Simulation summary

[RPBE on r²SCAN+rVV10 geometries] W(110)/HfO2(100)/W(110) heterostructure in short circuit with HfO2 in the P42/nmc phase, 8 cation planes thick, clamped to the polar phase's lattice, pseudocubic indices, fourfold axis in the plane along the polar phase's long axis, bcc W strained to fit the film, abrupt single-domain model (remark: not checked against measurements): ΔE vs. the same capacitor with a polar film = 96 meV per formula unit, part of the energy relative to the polar capacitor that comes from the two interfaces and the field = 0.12 J/m²
[r²SCAN+rVV10] ZrO2(100) thin-film capacitor (tetragonal P42/nmc polymorph) with Si-terminated CoSi2(001) electrodes at zero bias (short circuit), 8 cation planes thick, clamped to the polar phase's lattice, pseudocubic indices, fourfold axis in the plane along the polar phase's long axis, fluorite-type CoSi2 strained to fit the film, abrupt single-domain model (remark: not checked against measurements; the film's middle turned polar): ΔE vs. the same capacitor with a polar film = -1 meV per formula unit
[PBEsol on r²SCAN+rVV10 geometries] a shorted capacitor of monoclinic (P21/c) ZrO2 (001) between Mo(110) electrodes, 8 cation planes thick, clamped to the polar phase's lattice, twofold axis a along the polar phase's long axis, bcc Mo strained to fit the film, abrupt single-domain model (remark: not checked against measurements): ΔE vs. the same capacitor with a polar film = -21 meV per formula unit, part of the energy relative to the polar capacitor that comes from the two interfaces and the field = 0.24 J/m²
[PBEsol on r²SCAN+rVV10 geometries] a shorted capacitor of tetragonal (P42/nmc) ZrO2 (100) between W(110) electrodes, 8 cation planes thick, clamped to the polar phase's lattice, pseudocubic indices, fourfold axis in the plane along the polar phase's long axis, bcc W strained to fit the film, abrupt single-domain model (remark: not checked against measurements): ΔE vs. the same capacitor with a polar film = 44 meV per formula unit, part of the energy relative to the polar capacitor that comes from the two interfaces and the field = 0.08 J/m²
[LDA on r²SCAN+rVV10 geometries] a shorted capacitor of monoclinic (P21/c) ZrO2 (001) between Ru(0001) electrodes, 8 cation planes thick, clamped to the polar phase's lattice, twofold axis a along the polar phase's long axis, hcp Ru strained to fit the film, abrupt single-domain model (remark: not checked against measurements; the electrode is strained by up to 5.5%): ΔE vs. the same capacitor with a polar film = -30 meV per formula unit, part of the energy relative to the polar capacitor that comes from the two interfaces and the field = 0.07 J/m²
[RPBE on r²SCAN+rVV10 geometries] Hf0.5Zr0.5O2(100) thin-film capacitor (tetragonal P42/nmc polymorph) with Ti-terminated TiN(111) electrodes at zero bias (short circuit), 8 cation planes thick, ordered alloy, clamped to the polar phase's lattice, pseudocubic indices, fourfold axis in the plane along the polar phase's long axis, rock-salt TiN strained to fit the film, abrupt single-domain model (remark: not checked against measurements; the reference film became distorted at an interface): ΔE vs. the same capacitor with a polar film = 33 meV per formula unit, part of the energy relative to the polar capacitor that comes from the two interfaces and the field = -0.30 J/m²
[PBEsol with a finer k-mesh on r²SCAN+rVV10 geometries] (001)-oriented m-Hf0.5Zr0.5O2 (P21/c) between two ruthenium (0001) electrodes shorted to each other, 8 cation planes thick, ordered alloy, clamped to the polar phase's lattice, twofold axis a along the polar phase's long axis, hcp Ru strained to fit the film, abrupt single-domain model (remark: not checked against measurements; the electrode is strained by up to 5.9%): ΔE vs. the same capacitor with a polar film = -35 meV per formula unit